CeNiSn [P6$_3$/mmc] | r2SCAN meta-GGA | bulk modulus: 73 GPa
MgAl$_2$B$_{28}$ [P1] | r2SCAN meta-GGA | bulk modulus: 196 GPa
Tb2MgPd2 [P4/mbm] | r2SCAN meta-GGA | bulk modulus: 82 GPa
cubic K3Sb [Fm-3m] | r²SCAN+rVV10 | bulk modulus: 16 GPa
Ca$_4$Fe$_3$CrO$_{10}$ [P2$_1$/c] | r²SCAN+U | bulk modulus: 141 GPa
Ca2ZnSi [Amm2] | r2SCAN meta-GGA | bulk modulus: 45 GPa
Ti$_4$C$_2$AsTe [P-6m2] | r2SCAN meta-GGA | bulk modulus: 164 GPa
Sc$_5$PdCu$_4$ [P4/mmm] | r2SCAN meta-GGA | bulk modulus: 101 GPa
Mg$_2$Pd$_2$In$_3$ [C2/m] | r2SCAN meta-GGA | bulk modulus: 77 GPa
LaCu$_2$Ga$_5$ [Immm] | r2SCAN meta-GGA | bulk modulus: 88 GPa
Hf$_2$N$_2$Se [Immm] | r2SCAN meta-GGA | bulk modulus: 135 GPa
LaRhIrGe2 [I-4m2] | r2SCAN meta-GGA | bulk modulus: 133 GPa
Ag2HgGeSeS3 [Cm] | r2SCAN meta-GGA | bulk modulus: 53 GPa
BaCaMgSbP [Cmc2$_1$] | r²SCAN+rVV10 | bulk modulus: 42 GPa
Ba$_2$MoN$_3$ [P-1] | r2SCAN meta-GGA | bulk modulus: 78 GPa
Ti$_5$Ta$_5$Nb$_2$ [P-1] | r2SCAN meta-GGA | bulk modulus: 153 GPa
HfZr$_2$Ru$_3$ [P-3m1] | r2SCAN meta-GGA | bulk modulus: 198 GPa
Rh4InSn6 [I-42m] | r2SCAN meta-GGA | bulk modulus: 114 GPa
PrB6 [Pm-3m] | r2SCAN meta-GGA | bulk modulus: 182 GPa
NbPd$_3$Pt$_4$ [I4/mmm] | r2SCAN meta-GGA | bulk modulus: 231 GPa
C$_{22}$H$_{22}$O$_4$ [P-1] | r²SCAN+rVV10 | bulk modulus: 14 GPa
FePd$_5$ [P-62m] | r2SCAN meta-GGA | bulk modulus: 185 GPa
TlUH2Br8 [P-1] | r²SCAN+rVV10 | bulk modulus: 10 GPa
Ba2ZrNbO6 [Fm-3m] | r2SCAN meta-GGA | bulk modulus: 174 GPa